Computed values

Si$_{4}$Ge$_{2}$CSn [Pm] by r2SCAN → volume 19 Å³/atom